We ran r2SCAN on V3Re3Os2B4 (P1) (no spin) and found that its bulk modulus is 349 GPa.
We ran r2SCAN on hexagonal In<sub>3</sub>AuPt<sub>2</sub>Sc<sub>3</sub> (No. 189) and found that its bulk modulus is 116 GPa.
When NaMnSi2O6 (C2/c) is calculated with r2SCAN+U, the bulk modulus is 129 GPa.
We ran r2SCAN on tetragonal Ni<sub>3</sub>SiH (No. 127) and found that its bulk modulus is 216 GPa.
When rhombohedral ZrOTe (No. 166) is calculated with r2SCAN+rVV10, the bulk modulus is 47 GPa.
We ran r2SCAN on cubic GaCr<sub>3</sub>C (No. 221) and found that its bulk modulus is 143 GPa.
We ran r2SCAN on rhombohedral PdRe<sub>3</sub>Si<sub>4</sub> (No. 146) and found that its bulk modulus is 229 GPa.
When GdRe4GeSi (Amm2) is calculated with r2SCAN, the bulk modulus is 165 GPa.